DFT results

monoclinic La5O2NS4 in C2/m / r2SCAN with HSE06 band edges / p-type pinning level above the valence band edge 1.54 eV / n-type pinning energy below the conduction band minimum 0.13 eV